According to transition-state theory on rev-vdW-DF2//r²SCAN+rVV10 (no better than guessing on published processes), the initial uptake of HfCl4 with no inhibitor on Si(100)-(2×1) surface with two H per dimer (one on each atom) versus an amorphous SiO$_2$ surface with 4.1 OH sites per nm² (precursor at 10 Pa) (remark: this method missed its lab check on sticking probabilities; first steps on ideal surfaces, not a film's selectivity; one patch of a glass that a learned potential made; the limits are for a further step that takes 1 s or no time; the slab has a lower form; this approach missed its lab check on selectivity) has a lower bound on log10 of the ratio of the uptake rate on H-terminated Si to that on SiO$_2$ at 150 °C of -19.7, a lower bound on log10 of the ratio of the uptake rate on H-terminated Si to that on SiO$_2$ at 250 °C of -16.4, a lower bound on log10 of the ratio of the uptake rate on H-terminated Si to that on SiO$_2$ at 350 °C of -13.8, a log₁₀ of the H-terminated Si to SiO$_2$ uptake-rate ratio at 150 °C (upper limit) of -13.4, a log₁₀ of the H-terminated Si to SiO$_2$ uptake-rate ratio at 250 °C (upper limit) of -11.3 and a log₁₀ of the H-terminated Si to SiO$_2$ uptake-rate ratio at 350 °C (upper limit) of -9.5.